Calculated properties

Pb₂CGe (space group P-4m2, tetragonal), +2.25% shear strain between [001] and [100] | PBE | density of states within about 0.2 eV of the Fermi level 0.337 states/eV per atom | energy relative to the unstrained cell 0.994 meV/atom | shear stress 0.539 GPa
SnCdSTe (space group R3m, rhombohedral) | SCAN (remark: doubtful) | density of states within about 0.2 eV of the Fermi level 0.056 states/eV per atom
intermetallic AuAg₃ (space group Pm-3m, cubic), on the lattice of AuZn3 | LAK | density of states within about 0.2 eV of the Fermi level 0.256 states/eV per atom
intermetallic Ni₂PdIn₃ (space group Cmmm, orthorhombic) | LDA | density of states within about 0.2 eV of the Fermi level 0.470 states/eV per atom
Ge2Si3C3Sn2 (space group P3m1) | MS2 | density of states within about 0.2 eV of the Fermi level 0.160 states/eV per atom
YNi₂B₂C (space group I4/mmm, tetragonal) | rSCAN | density of states within about 0.2 eV of the Fermi level 0.474 states/eV per atom
MoReS₂Se₂ (space group P-6m2, hexagonal), -0.75% uniaxial strain along [11-20] | rev-vdW-DF2 | density of states within about 0.2 eV of the Fermi level 0.372 states/eV per atom
IrCoPdSi6 (space group P3m1), at 4.5 GPa | PBEsol | density of states within about 0.2 eV of the Fermi level 0.234 states/eV per atom
gold indium telluride AuInTe₂ (space group P3m1, trigonal) | PBE | density of states within about 0.2 eV of the Fermi level 0.236 states/eV per atom
intermetallic Ni₃AgCuIn (space group P-6m2, hexagonal), at 2.5 GPa | PBE | density of states within about 0.2 eV of the Fermi level 0.670 states/eV per atom
intermetallic Li₃Pt (space group Fm-3m, cubic) | r²SCAN+SOC | density of states within about 0.2 eV of the Fermi level 0.298 states/eV per atom | mean Fermi velocity 6.689 10⁵ m/s
intermetallic Ag₃In₃Bi₂ (space group Pm, monoclinic), at 1.5 GPa | PBE | density of states within about 0.2 eV of the Fermi level 0.408 states/eV per atom